First-principles data

formula	system	theory	remark	result
O on As's site near the interface of Al2O3 on As-terminated In0.5Ga0.5As(001)	7.3 Å into the In0.5Ga0.5As from interface 1, the upper As-terminated (001) face of In0.5Ga0.5As against Al2O3, at a site bonded to 2 Ga + 2 In	HSE06 hybrid DFT	one site in one model	net spin moment (charge state -1) 0.00 μB; length of the O atom's shortest bond, to Ga (charge state -1) 1.861 Å; intrinsic atomic orbital (IAO) charge of the O atom (charge state -1) -0.80 e
Si replacing Al near the interface of an amorphous Al2O3 layer on amorphous InGaZn4O7	4-coordinated site (all O) in amorphous Al2O3, 0.8 Å away from interface 1	HSE06 hybrid DFT	one site in one model	net spin moment (charge state +1) 0.00 μB; length of the Si atom's shortest bond, to O (charge state +1) 1.589 Å; intrinsic atomic orbital (IAO) charge of the Si atom (charge state +1) 1.75 e
O interstitial near the SiO2/4H-SiC(11-20) interface	on the amorphous SiO2 side of interface 1 at 1.7 Å, 1 O + 1 Si neighbours in the 0 state and 2 Si in the -2 state	HSE06 hybrid DFT	one site in one model; its rebonding leaves an atom further out short of a bond; its depth differs with its charge	net spin moment (charge state -2) 0.00 μB; length of the O atom's shortest bond, to Si (charge state -2) 1.610 Å; intrinsic atomic orbital (IAO) charge of the O atom (charge state -2) -0.92 e
an O vacancy with added H near the interface of orthorhombic Hf0.5Zr0.5O2(100) on amorphous SiO2	5.7 Å into the amorphous SiO2 from interface 1	HSE06 hybrid DFT	one site in one model; the passivant doesn't stay bonded at the defect	net spin moment (charge state +3) 0.00 μB; length of the H atom's shortest bond, to O (charge state +3) 0.968 Å; intrinsic atomic orbital (IAO) charge of the H atom (charge state +3) 0.45 e
Al2O3/Al0.25Ga0.75N(0001) with N_O near the interface	depth 1.0 Å in the amorphous Al2O3 from interface 1 (Ga-polar (0001) Al0.25Ga0.75N/a-Al2O3), site with 2 Al and 1 Ga neighbours	HSE06 hybrid DFT	one site in one model	net spin moment (charge state +3) 2 μB; length of the N atom's shortest bond, to O (charge state +3) 1.232 Å; intrinsic atomic orbital (IAO) charge of the N atom (charge state +3) -0.11 e; largest Hirshfeld spin of one atom, on N (charge state +3) 1.02 μB
an O vacancy near the interface of HfO2/SiO2 on Si(001) (model 2)	3.1 Å into the amorphous HfO2 from interface 3, the second interface of SiO2 with HfO2, at a site bonded to 3 Hf	HSE06 hybrid DFT	one site in one model	net spin moment (charge state +1) 1 μB; shortest distance across the vacancy, Hf-Hf (charge state +1) 3.54 Å; largest Hirshfeld spin of one atom, on Hf (charge state +1) 0.37 μB
one H atom on freestanding h-BN monolayer with a 4-atom nanopore (one B and its 3 nearest neighbours missing)	transition-state structure for through-plane transport	RPBE-D3(0) on r2SCAN+rVV10 geometries	bonds of the sheet break open	net spin moment 1 μB
regular Si atom (as a self-trapping site) near the interface of amorphous HfO2 on amorphous SiO2	4-coordinated site (all O) in amorphous SiO2, 2.9 Å away from interface 1	HSE06 hybrid DFT	one site in one model	net spin moment (charge state -1) 1 μB; largest Hirshfeld spin of one atom, on Si (charge state -1) 0.63 μB
free-standing hexagonal BN monolayer with one N atom replaced by Ag	-	HSE06 hybrid DFT	such sites, shapes and spins missed their lab check	net spin moment (charge 0) 0.0 μB; distance from the Ag atom to its nearest neighbour, B (charge 0) 2.16 Å; Bader charge of the Ag atom (charge 0) -0.09 e; net spin moment (charge -1) 1 μB; distance from the Ag atom to its nearest neighbour, B (charge -1) 2.20 Å; Bader charge of the Ag atom (charge -1) -0.41 e